Simulation summary

| Formula | Space group | System | Theory | Remark | Result |
|---|---|---|---|---|---|
| 4H-silicon carbide | - | pair made of a N-on-C substitution and interstitial N, 4H polytype, charge 0, Cs symmetry, local vibrational mode: the 3rd highest of 5 | r²SCAN | - | Δω_harm (¹⁴N → ¹⁵N at both defect N sites) -25.3 1/cm |
| missing In atom with H added, near the boundary of amorphous Al2O3 on amorphous In3GaZn2O8 | - | a-In3GaZn2O8 side of interface 1, d = 2.3 Å | r²SCAN | one site in one model; one charge is only metastable; the glass itself may hold the carrier; the same calculation in HSE06 missed its lab check | trap energy ET − EV for the 0/-1 transition, with respect to the a-In3GaZn2O8 valence band 1.38 eV |
| cubic Si (silicon) | Fd-3m | 1/6[11-2](111) slip, glide set | HSE06 on r2SCAN geometries | not checked against measurements | γus (normal relaxation only) 1994 mJ/m²; GSFE at full slip (normal relaxation only) 48.8 mJ/m² |
| reaction Ir(EtCp)* → Ir(cyclo[C(CHCH3)CHCHCHCH])* + H* on Ir(111) | - | - | rev-vdW-DF2 | this method missed its lab check | ETS − EIS, with the adsorbed reactant as initial state 0.78 eV |
| a shorted capacitor of tetragonal (P4mm) BaTiO3 (001) between MoO2-ended SrMoO3(001) electrodes | - | 17 cation planes thick, ending in BaO, cubic perovskite SrMoO3 strained to fit the film, abrupt single-domain model, at the interface that the polarization points away from | r2SCAN+rVV10 | not checked against measurements | height of the first electrode layer above the film's outermost cations 2.15 Å; buckling of the first electrode layer 0.06 Å; areal charge density σ of the nearer electrode half from Bader analysis -0.26 e/nm²; mean Bader charge on the outermost oxygen atoms of the film -1.24 e; maximum vertical offset Δz of the film's O from its outermost cations (positive toward the electrode) 0.11 Å |
| bare RuAl(110) | - | surface Ru atom (bonded to 6 Al and 4 Ru, and to Cl of the adsorbate; level with the adsorbate-free surface's top heavy atom; one of 4 alike) beside reacted PCl3 (split into P (on Al and Ru) and 3 × Cl (on Al and Ru)), coverage 1.00 per nm² | r2SCAN ΔSCF on r2SCAN+rVV10 geometries | its lab check passed, but had no case like this; other products may be lower | Ru 3d5/2 core-level shift with respect to the substrate line -0.01 eV; Ru 3d5/2 BE shift from the substrate line (initial-state part only) 0.06 eV; final-state contribution to the Ru 3d5/2 core-level shift relative to the substrate peak -0.07 eV |
| tetragonal Ru2Al3 | I4/mmm | Os2Al3-type phase, stretched in the [100] direction under uniaxial stress conditions | RPBE | not checked against measurements | engineering strain corresponding to the ideal tensile strength 11.9 % |
| (N,N'-diisopropylacetamidinato)copper dimer adsorbed on α-cristobalite SiO2(101) with 4.9 single silanols per nm² | - | adsorbed as the whole molecule, 0.61 per square nanometre | r2SCAN+rVV10 | - | adsorbate net charge from Bader analysis 0.14 e; vacuum energy level shift on adsorption -0.65 eV |